Computed values

Si(100)-(2×1), with one H on each dimer atom, after replacing 6.8 H per nm² by Br, removal of one surface atom as SiBr4(g), 1.18 nm² cell; rev-vdW-DF2//r2SCAN+rVV10 (remark: not checked against measurements; an upper bound); removal energy of the most easily removed site found, with surface species providing any ligands: 5.65 eV